When an In atom (with a share of the trapped electrons; neighbours O at 2.08, 2.09 and 2.18 Å; nearest metal Ga at 2.60 Å; 2.91 Å from the defect) at interstitial H (charge -1; as a hydroxyl; nearest metals Zn at 2.3 Å, In at 2.6 Å, Zn at 2.9 Å, In at 2.9 Å and Ga at 2.9 Å) in InGaZnO4 (amorphous, low density, 5.53 g/cm³) is calculated with LAK ΔSCF on r²SCAN geometries (remark: not checked against measurements; a learned potential made the glass; metals trap two of the electrons, and in HSE06 such forms are almost never as stable as charge +1; without the cell's charged background, about 0.2 eV higher per unit of positive charge), the In 3d chemical shift in binding energy, referenced to the average of all In sites in the defect-free film is -0.29 eV.

When a metal with a share of the trapped electrons at interstitial H (charge -1; with two electrons trapped on metals) in amorphous In2O3 is calculated with HSE06 ΔSCF on r²SCAN geometries (remark: not checked against measurements; a learned potential made the glass; without the cell's charged background, about 0.2 eV higher per unit of positive charge; most sites may ionize in a larger cell; some sites aren't minima in HSE06; most sites include a lasting rearrangement of the glass; most sites are probably less stable than at charge +1), the avg. ΔBE(In 3d) (29 In sites, vs. mean In BE of the defect-free film) is -0.38 eV, the minimum In 3d core-level binding-energy shift over 29 In sites (relative to the In mean in the defect-free film) is -0.96 eV, the In 3d chemical shift with respect to the average In 3d binding energy in the defect-free film, highest of 29 sites where that atom is indium is 0.07 eV, the In 3d XPS binding-energy shift from the element's average in the defect-free film (mean over the 4 sites 3-fold coordinated by O) is -0.45 eV, the In 3d XPS binding-energy shift from the element's average in the defect-free film (mean over the 20 sites 4-fold coordinated by O) is -0.35 eV and the In 3d XPS binding-energy shift from the element's average in the defect-free film (mean over the 5 sites 5-fold coordinated by O) is -0.44 eV.

When a metal with a share of the trapped electrons at an O vacancy (charge 0) in amorphous In-Ga-Zn oxide (In:Ga:Zn = 3:1:2) is calculated with LAK ΔSCF on r²SCAN geometries (remark: not checked against measurements; a learned potential made the glass; some sites may ionize in a larger cell; some sites include a lasting rearrangement of the glass), the avg. ΔBE(In 3d) (21 In sites, vs. mean In BE of the defect-free film) is -0.39 eV, the minimum In 3d core-level binding-energy shift over 21 In sites (relative to the In mean in the defect-free film) is -0.81 eV, the In 3d chemical shift with respect to the average In 3d binding energy in the defect-free film, highest of 21 sites where that atom is indium is 0.05 eV, the dispersion (1 s.d.) of indium 3d core-level shifts among the 21 such sites occupied by indium is 0.23 eV, the In 3d XPS binding-energy shift from the element's average in the defect-free film (mean over the 5 sites 3-fold coordinated by O) is -0.42 eV and the In 3d XPS binding-energy shift from the element's average in the defect-free film (mean over the 9 sites 4-fold coordinated by O) is -0.38 eV.